Calculated properties

PBE+D3(BJ) predicts that In2Se2HI (space group Pmm2) has a DOS near E_F (about ±0.2 eV) of 0.521 states/eV per atom.
DFT (LDA) gives Fe2ZrSi2 (space group I4/mmm) (-1.2% biaxial strain in the (001) plane) a DOS near E_F (about ±0.2 eV) of 0.894 states/eV per atom.
r2SCAN+D4 predicts that SiC (space group P-6m2) has a DOS near E_F (about ±0.2 eV) of 0.258 states/eV per atom, an average electron speed at the Fermi level of 11.43 10⁵ m/s and a relative energy E_rel (reference: P63mc structure) of 1467 meV atom⁻¹.
DFT-PBE predicts that ReVNb2 (space group P2/m) (+2% strain along [010], no Poisson relaxation) has a DOS near E_F (about ±0.2 eV) of 0.769 states/eV per atom and an average electron speed at the Fermi level of 4.946 10⁵ m/s.